Task: estimate the DFT-LDA result for trigonal Be2BiBr in P3m1 (remark: doubtful; without LO-TO splitting).
Answer: top zone-centre optical mode 505 1/cm

Q: What does SevenNet-0 (machine-learned potential) give for monoclinic AlAsIn4P4 in Cm (remark: without LO-TO splitting)?
A: The top zone-centre optical mode is 387 1/cm.

Q: What does SevenNet-0 (machine-learned potential) give for monoclinic AlAsGaSb in Pm (remark: without LO-TO splitting)?
A: The top zone-centre optical mode is 310 1/cm.

Task: estimate the DFT (PBE) result for rhombohedral Cu3Mg2Zn in R-3m (remark: without LO-TO splitting).
Answer: top zone-centre optical mode 313 1/cm

Task: estimate the DFT (PBEsol) result for PtAgCuAl in Pmmm (remark: without LO-TO splitting).
Answer: top zone-centre optical mode 256 1/cm

Q: What does DFT (PBEsol) give for hexagonal Ni5Sr in P6/mmm (remark: without LO-TO splitting)?
A: The top zone-centre optical mode is 288 1/cm.

Task: estimate the DFT (PBE) result for tetragonal O6ScTaTi in P42nm (at the lattice parameters of AlTiTaO6) (remark: without LO-TO splitting).
Answer: top zone-centre optical mode 905 1/cm

Q: What does DFT-LDA give for trigonal GeSSeSn in P3m1 (remark: without LO-TO splitting)?
A: The top zone-centre optical mode is 269 1/cm.